{"compound": "tetragonal SrHfNiAs₂", "space_group": "#119", "method": "PET-OMat-S (machine-learned potential)", "formation energy [eV atom⁻¹]": -0.8}
{"compound": "orthorhombic MoNi₂", "space_group": "#63", "system": "lattice parameters set to MoRh₂ values", "method": "r2SCAN", "average distance from each atom to its closest neighbor [angstrom]": 2.640, "average distance from the Ni site to its 12 nearest neighbors [angstrom]": 2.718}
{"compound": "tetragonal CsMg₄PAs₂", "space_group": "#123", "system": "(100) biaxial strain, ε = -1%", "method": "DD-PBE0", "calculated E_g (direct) [eV]": 2.120}
{"compound": "Ga6As5Sb", "space_group": "Pmm2", "method": "GFN1-xTB (tight binding)", "bulk modulus B_0 [GPa]": 57}
{"compound": "tetragonal AlBP₂", "space_group": "#115", "system": "(001) biaxial strain, ε = +1%", "method": "r2SCAN", "unit-cell edge length a [angstrom]": 3.522, "c [angstrom]": 5.180, "density [g cm⁻³]": 2.578, "average distance from each atom to its closest neighbor [angstrom]": 2.131, "shortest B–X distance (X in the first shell) [angstrom]": 2.069, "maximum distance from B to its first-shell neighbors [angstrom]": 2.069}
{"compound": "orthorhombic W₂Nb₂CN₃", "space_group": "#38", "method": "PBEsol", "remark": "without LO-TO splitting", "highest-frequency Γ mode without LO–TO splitting [cm⁻¹]": 665}
{"compound": "monoclinic Tl₂ThSnS₄", "space_group": "#10", "method": "PBEsol", "minimum optical phonon frequency ω_min at the Γ point (imaginary modes negative) [cm⁻¹]": 29.58}
{"compound": "orthorhombic SnS", "space_group": "#62", "system": "uniaxial strain ∥ [001]: +2.4%, transverse dimensions constant", "method": "optB86b-vdW", "calculated E_g [eV]": 0.8, "experiment": "unstrained SnS (orthorhombic, Pnma): band gap = 1.08 eV (single crystal, 300 K, indirect, optical absorption)"}
{"compound": "Ta3AgAu2", "space_group": "C2/m", "method": "OFR2", "atomic volume [Å^3/atom]": 17}
{"compound": "LuInSb2O8", "space_group": "Cm", "method": "LC-ωPBE", "calculated E_g (direct) [eV]": 9.327}
{"compound": "monoclinic ordered MgBiS₂Br₀.₅Cl₀.₅", "space_group": "#8", "method": "MACE-MPA-0 (machine-learned potential)", "minimum optical phonon frequency ω_min at the Γ point (imaginary modes negative) [cm⁻¹]": 41.52}
{"compound": "Sc2Se3", "space_group": "P21/m", "method": "HLE17", "remark": "doubtful", "electron effective mass m* [m_0]": 1.03}
{"compound": "Mo2RhPt", "space_group": "Pmmm", "method": "LDA", "formation energy [eV atom⁻¹]": -0.3}
{"compound": "orthorhombic TlHBr", "space_group": "#71", "method": "LDA", "⟨ε_∞⟩": 4.153, "directionally averaged long-wavelength refractive index": 2.038}
{"compound": "trigonal Hf₆CNO", "space_group": "#149", "system": "-3% [11̄00] uniaxial strain", "method": "HSE06", "D(E) averaged from about 0.2 eV below to about 0.2 eV above E_F [states/eV per atom]": 0.475, "elastic strain energy [meV/atom]": 12.71, "uniaxial tensile stress (negative in compression) [GPa]": -8.739}
{"compound": "rhombohedral Ag₂TlBiCl₆", "space_group": "#146", "system": "(0001) biaxial strain, ε = +1%", "method": "PBEsol", "atomic volume [Å^3/atom]": 27}
{"compound": "trigonal Sn₂PtSe₆", "space_group": "#162", "system": "(0001) biaxial strain, ε = +1.5%", "method": "DD-RSH-CAM", "calculated E_g (direct) [eV]": 1.527}
{"compound": "Cu2CdGeSeTe3", "space_group": "Cm", "method": "SG4", "atomic volume [Å^3/atom]": 26}
{"compound": "rhombohedral Sr₂Zn₃Ge", "space_group": "#166", "method": "r2SCAN", "(ρλ)_c [10⁻¹⁶ Ω m²]": 9.528}
{"compound": "trigonal BaBeAsH", "space_group": "#156", "method": "PBEsol", "⟨ε_∞⟩": 9.761, "directionally averaged long-wavelength refractive index": 3.124}
{"compound": "rhombohedral NiO", "space_group": "#166", "system": "-2.25% [112̄0] uniaxial strain", "method": "PBEsol", "avg. transverse strain ε_T [%]": 0.850}
{"compound": "MoNi", "space_group": "P4/nmm", "method": "HSE06", "D(E) averaged from about 0.2 eV below to about 0.2 eV above E_F [states/eV per atom]": 0.783, "average band velocity magnitude at E_F [10⁵ m/s]": 2.630}
{"compound": "SrNi2Si2", "space_group": "I4/mmm", "method": "MACE-MPA-0 (machine-learned potential)", "atomic volume [Å^3/atom]": 17}
{"compound": "MgHfNi2", "space_group": "Fm-3m", "method": "r2SCAN+rVV10", "atomic volume [Å^3/atom]": 14}